First-principles data

Pt5Mg (P4/mmm), on the lattice of Pt5Ag | PBEsol | density of states within about 0.2 eV of the Fermi level: 1.227 states/eV per atom
MgAgSe2O6 (C2/m, no. 12), uniaxial strain ∥ [100]: +2.4% | r2SCAN | lattice constant a: 8.537 Å | lattice constant b: 5.426 Å | lattice constant c: 6.436 Å | density: 4.311 g/cm³ | mean distance to the nearest neighbour: 1.769 Å | shortest distance from Mg to its first shell of neighbours: 2.030 Å
CdAs2O6 (P-31m, no. 162) | HSE06 | calculated band gap: 4.15 eV
Ba2SrLu4O9 (R3, no. 146) | PBEsol | static dielectric constant: 23.9
SnPbAuCl7 (P1, no. 1) | vdW-DF-cx (remark: doubtful) | hole mass (harmonic mean over directions): 2.249 m_e
Au2Sb (Fm-3m, no. 225) | PBEsol | density of states within about 0.2 eV of the Fermi level: 0.338 states/eV per atom | mean Fermi velocity: 8.630 10⁵ m/s
CaPb4S5 (Immm, no. 71) | vdW-DF3-opt1 (remark: doubtful: it includes the strain energy of another functional's geometry) | formation energy: -1.00 eV/atom
BaIrSiO6 (P312, no. 149) | r2SCAN | volume: 13.8 Å³/atom
wolframite-type MgWO4 (P2/c, no. 13), (001) in-plane biaxial strain of -1% | HSE06 | lowest optical phonon at the zone centre (negative if imaginary): 99.67 cm⁻¹
Y3AlO (Pm-3m, no. 221) | optB86b-vdW | density of states within about 0.2 eV of the Fermi level: 0.575 states/eV per atom
Cd5Ag (P-6m2, no. 187) | PBEsol | volume: 19.7 Å³/atom
CsRbK2I4 (P2/m, no. 10), pressure: 2 GPa | r2SCAN | volume: 43.6 Å³/atom
TaVCr4Ga2 (I4/mmm) | PBEsol (remark: doubtful) | elastic constant C13: 148.8 GPa | elastic constant C33: 276.0 GPa | elastic constant C44: 133.3 GPa | largest spin moment on one atom: 1.199 μB | Poisson's ratio (Hill average): 0.277 | longitudinal speed of sound in a polycrystal: 5.726 km/s
half-Heusler ZrRuTe | PBEsol+DMFT | largest lasting moment of a d shell in the paramagnet: 0.000 μB | largest instantaneous moment of a d shell: 1.417 μB
AuAlSSe (Pm, no. 6) | r2SCAN+D3(BJ) (remark: without LO-TO splitting) | highest zone-center phonon frequency: 483 cm-1
ordered AlP0.5Sb0.5 (P3m1, no. 156), pressure: 1 GPa | PBEsol+D3 | calculated smallest direct gap: 0.361 eV